DFT results

Within MACE-MPA-0 (machine-learned potential), ScAu6Zn in No. 12 (atomic ordering with P4/mmm symmetry) is found to have an average volume per atom of 17.8 Å3/atom.
Mg3La3NiPd2 in P-62m was studied in PET-OMat-S (machine-learned potential), where its modulus of rigidity (Hill average) equals 18.97 GPa, its Hill Young's modulus EH equals 51.19 GPa, its elastic stiffness constant C11 equals 73.10 GPa, its elastic stiffness constant C12 equals 41.61 GPa, its elastic stiffness constant C13 equals 50.85 GPa and its elastic stiffness constant C33 equals 81.25 GPa.
Within HSE06, Yb4Bi2O in I4/mmm is found to have a threshold energy for strong absorption (10 per micrometer) of 2.129 eV, a reflectivity R(λ = 589 nm) of 32.69 %, an optical constant n at 589 nm of 3.614, an optical extinction coefficient at a wavelength of 589 nm of 0.433, an optical constant n at 193 nm of 1.624 and an optical extinction coefficient at a wavelength of 193 nm of 1.783.
GaCoF6 in R-3 was studied in v2-sregTM, where its net spin moment equals 0.50 μB per atom.
Ga2Mg5Bi in No. 139 ((001) in-plane biaxial strain of +0.8%) was studied in LDA, where its mean density of states in a window of roughly ±0.2 eV centred on EF equals 0.405 states/eV per atom.
Within GGA-PBEsol, Ir2Rh3Ag in No. 156 (ε_[0001] = +0.75%, uniaxial) is found to have a mean density of states in a window of roughly ±0.2 eV centred on EF of 1.234 states/eV per atom, an energy difference ΔE with respect to the unstrained lattice of 0.783 meV per atom and a uniaxial stress σ (positive in tension) of 2.371 GPa.
Within r2SCAN+rVV10, WTi2Ge3 in No. 38 is found to have a mean density of states in a window of roughly ±0.2 eV centred on EF of 0.461 states/eV per atom.
Re3Fe7Ni2Pd2 in No. 99 (with the lattice vectors of Mn3Fe7Ni2Pd2) was studied in r²SCAN, where its mean density of states in a window of roughly ±0.4 eV centred on EF equals 0.752 states/eV per atom, its degree of spin polarisation around EF equals -40.00 % and its largest atomic spin magnetic moment equals 2.904 Bohr magnetons.
CdHfN2 in No. 156 was studied in GGA-PBEsol (remark: without LO-TO splitting), where its highest optical phonon frequency at Γ equals 660 cm⁻¹.
CaEuFe4Si4 in No. 65 (-3% (010) biaxial strain, out-of-plane dimension fixed) was studied in GGA-PBEsol, where its degree of spin polarisation around EF equals -0.36 %, its largest atomic spin magnetic moment equals 6.517 Bohr magnetons and its half-trace of the in-plane stress tensor (compression negative) equals -9.783 GPa.
Within PET-OMAD-S (machine-learned potential), Cu3Bi in R-3m is found to have an average volume per atom of 15.4 Å3/atom.
Within AM05, Mn4PdPtNi4 in No. 83 is found to have a net spin moment of 1.67 μB per atom.
Within r2SCAN-L, Au2WS4 in I-42m is found to have a calculated Eg (direct) of 1.285 eV.
Within optB88-vdW, Sb8Se9 in No. 166 (remark: doubtful: it includes the strain energy of another functional's geometry) is found to have a formation energy of -0.20 eV per atom.
InAl5P2As4 in No. 156 (external pressure of 1 GPa) was studied in MS1, where its hole conductivity effective mass (directional harmonic mean) equals 0.292 m0.
Mn3STe2 in No. 156 was studied in GGA-PBEsol, where its mean density of states in a window of roughly ±0.4 eV centred on EF equals 0.802 states/eV per atom, its degree of spin polarisation around EF equals -66.59 % and its largest atomic spin magnetic moment equals 4.323 Bohr magnetons.
Within B1WC, TeAsCl in No. 12 is found to have a calculated electronic band gap of 0.82 eV.
Within GGA-PBEsol, LiZn2AlO4 in No. 121 is found to have a static relative permittivity of 7.4.
Within HSE06, Cd2LaPt in Cmcm is found to have a mean density of states in a window of roughly ±0.2 eV centred on EF of 0.333 states/eV per atom.
Within OFR2, BaIr in No. 62 is found to have a formation energy of -0.25 eV per atom.
In4P2BiSb in No. 25 (ε_[100] = -1.5%, uniaxial) was studied in MACE-MPA-0+D3(BJ) (machine-learned potential), where its average volume per atom equals 30.8 Å3/atom.
Within HSE06, Sr2MgH6 in P-3m1 (+2% uniaxial strain along [11-20], other dimensions held) (remark: doubtful) is found to have a hole conductivity effective mass (directional harmonic mean) of 0.525 m0.
Tl2Al2Se3S in No. 6 was studied in HSE06, where its calculated electronic band gap equals 2.56 eV.
Mg4SSe2Te in No. 42 was studied in DD-r2SCANH, where its threshold energy for strong absorption (10 per micrometer) equals 5.204 eV, its reflectivity R(λ = 589 nm) equals 12.48 %, its optical constant n at 589 nm equals 2.093, its optical extinction coefficient at a wavelength of 589 nm equals 0.000, its optical constant n at 193 nm equals 3.178 and its optical extinction coefficient at a wavelength of 193 nm equals 1.228.